Computed values

ordered Ge$_{0.5}$Si$_{0.5}$O$_2$ [No. 65]; PW91; effective mass of electrons: 0.32 m₀
YIn2GaN4 [Cm]; HSE06@PBE; calculated electronic band gap: 1.29 eV
Co2Cu2InAl [P-6m2]; PBE; volumetric mass density: 7.927 g/cc; average nearest-neighbor distance ⟨d$_{NN}$⟩: 2.437 Å; unit-cell parameter a: 4.248 Å; cell parameter along the c axis: 5.184 Å; ⟨d⟩ from the Co site to its 14 NNs: 2.749 Å
CuBr (copper(I) bromide), two-dimensional crystal; PBEsol; unit-cell parameter a: 3.862 Å; average nearest-neighbor distance ⟨d$_{NN}$⟩: 2.453 Å; thickness t measured between outermost atomic centres: 3.588 Å
MoSeTe [No. 164], -3.6% equibiaxial strain in (0001), other strain components zero; PET-OMAD-S+D3(BJ) (machine-learned potential); softest optical mode frequency at q = 0 (negative if unstable): 38.11 cm⁻¹
cubic RbK2GdS3 [P213]; PBE+U; magnetic moment per atom: 1.00 Bohr magnetons per atom
TaVSe5 [I4mm]; PBEsol; volume: 36.2 Å³/atom
Fe$_2$PdZn [No. 123]; WC (remark: not the ground state; doubtful: the average over energy may be far from the value at the Fermi level itself, and can even change the other way); DOS within ~0.4 eV of E$_F$: 1.279 states/eV per atom
Mg3Zn5S7Se [P3m1]; PET-OMat-S (machine-learned potential); VRH shear modulus G: 25.62 GPa; Young's modulus E in the Hill approximation: 67.39 GPa; elastic stiffness constant C$_{11}$: 97.63 GPa; elastic stiffness constant C$_{12}$: 46.22 GPa; elastic stiffness constant C$_{13}$: 36.92 GPa; elastic stiffness constant C$_{33}$: 112.1 GPa
yttrium zirconate pyrochlore; PBEsol; volumetric mass density: 5.528 g/cc; average nearest-neighbor distance ⟨d$_{NN}$⟩: 2.125 Å; unit-cell parameter a: 10.43 Å; ⟨d⟩ from the Y site to its 8 NNs: 2.424 Å
HgZn$_2$STe$_2$ [No. 156]; r2SCAN; VRH shear modulus G: 19.30 GPa; Young's modulus E in the Hill approximation: 51.26 GPa; elastic stiffness constant C$_{11}$: 73.62 GPa; elastic stiffness constant C$_{12}$: 35.23 GPa; elastic stiffness constant C$_{13}$: 32.96 GPa; elastic stiffness constant C$_{33}$: 101.7 GPa
GeSi$_2$ [No. 119], biaxially strained by -1% in the (001) plane; LDA; softest optical mode frequency at q = 0 (negative if unstable): 92.96 cm⁻¹